First-principles data

Zn2TlSb2 [I4cm] by HSE06, intrinsic part, bands filled at 300 K → σ_SH (HSE06) 441 ħ/e S/cm, collinear spin Hall conductivity from HSE06 with spins parallel to the spin current 36 ħ/e S/cm